compound & space group & method & remark & result \\
\hline
Li$_8$BaAu & P-3m1 & r2SCAN+rVV10 & - & largest atom-resolved magnetic moment 0.20 μB; volume magnetization μ$_{0M}$ 0.03 T; magnitude of the spin polarisation P at the Fermi energy 19 %; min(E$_{non}$-FM) − E$_{FM}$ 38.8 meV per magnetic atom \\
FeAsTe & P21/c & DFT (r2SCAN) & - & largest atom-resolved magnetic moment 0.93 μB; volume magnetization μ$_{0M}$ 0.00 T; magnitude of the spin polarisation P at the Fermi energy 0.0 %; min(E$_{non}$-FM) − E$_{FM}$ -36 meV per magnetic atom \\
Ni$_4$BeB$_4$ & P-4m2 & DFT (r2SCAN) & the magnetic order is undecided & largest atom-resolved magnetic moment 0.09 μB; volume magnetization μ$_{0M}$ 0.04 T; magnitude of the spin polarisation P at the Fermi energy 17 %; min(E$_{non}$-FM) − E$_{FM}$ 1.6 meV per magnetic atom \\
Mn(OH)Br & P6$_3$mc & r2SCAN+rVV10 & - & largest atom-resolved magnetic moment 4.20 μB; volume magnetization μ$_{0M}$ 0.00 T; min(E$_{non}$-FM) − E$_{FM}$ -13 meV per magnetic atom \\
NaCaFeF6 & P3 & DFT (r2SCAN) & - & largest atom-resolved magnetic moment 4.03 μB; volume magnetization μ$_{0M}$ 0.00 T; min(E$_{non}$-FM) − E$_{FM}$ -1 meV per magnetic atom \\
Zr$_3$V$_3$Ga$_8$ & Immm & DFT (r2SCAN) & the magnetic order is undecided & largest atom-resolved magnetic moment 1.32 μB; volume magnetization μ$_{0M}$ 0.00 T; magnitude of the spin polarisation P at the Fermi energy 0.0 % \\
LiVSe$_2$ & P6$_3$/mmc & DFT (r2SCAN) & - & largest atom-resolved magnetic moment 1.61 μB; volume magnetization μ$_{0M}$ 0.00 T \\
ZrFe$_2$Si$_2$ & I4/mmm & DFT (r2SCAN) & - & largest atom-resolved magnetic moment 2.56 μB; volume magnetization μ$_{0M}$ 0.00 T; magnitude of the spin polarisation P at the Fermi energy 0.0 %; min(E$_{non}$-FM) − E$_{FM}$ -14 meV per magnetic atom \\
SrLa$_2$Sn & P4/mmm & DFT (r2SCAN) & - & largest atom-resolved magnetic moment 0.40 μB; volume magnetization μ$_{0M}$ 0.12 T; magnitude of the spin polarisation P at the Fermi energy 27 %; min(E$_{non}$-FM) − E$_{FM}$ 5 meV per magnetic atom \\
YCo3B2 & P6/mmm & DFT (r2SCAN) & - & largest atom-resolved magnetic moment 0.62 μB; volume magnetization μ$_{0M}$ 0.00 T; magnitude of the spin polarisation P at the Fermi energy 0.0 %; min(E$_{non}$-FM) − E$_{FM}$ -16 meV per magnetic atom \\
TcIr$_3$PtBe$_3$ & P4mm & DFT (r2SCAN) & - & largest atom-resolved magnetic moment 0.74 μB; volume magnetization μ$_{0M}$ 0.00 T; magnitude of the spin polarisation P at the Fermi energy 0.0 %; min(E$_{non}$-FM) − E$_{FM}$ -17 meV per magnetic atom \\
La$_5$Ge$_3$ & P6$_3$/mcm & r2SCAN+rVV10 & - & largest atom-resolved magnetic moment 0.15 μB; volume magnetization μ$_{0M}$ 0.07 T; magnitude of the spin polarisation P at the Fermi energy 27 %; min(E$_{non}$-FM) − E$_{FM}$ 6 meV per magnetic atom \\